Computed values

CrRu4 [No. 87] by r2SCAN => density ρ 11.45 g/cm^3, mean NN distance 2.641 Å, unit cell dimension a 5.948 Å, c 3.741 Å, mean distance between the ruthenium site and the 12 closest atoms 2.656 Å